First-principles data

At the r2SCAN level, Be1 Cd3 Se2 Te2 (space group Pmm2) shows a ρ_calc of 5.503 g cm⁻³, an average nearest-neighbor distance ⟨dNN⟩ of 2.605 Å, a unit cell dimension a of 4.262 Å, a unit-cell parameter b of 4.305 Å and a Cd-site bond length averaged over the 4 nearest neighbours of 2.728 Å. At the HSE06 level, SrCaMgH6 (space group P3m1) shows a ρ_calc of 2.592 g cm⁻³, an average nearest-neighbor distance ⟨dNN⟩ of 2.046 Å, a unit cell dimension a of 5.377 Å, a c of 4.043 Å and a Ca-site bond length averaged over the 12 nearest neighbours of 2.580 Å.